| Compound | Space group | Theory | Volume [Å3/atom] |
|---|---|---|---|
| MoSi4TaTi2 | Pmm2 | DFT (PBE) | 15.1 |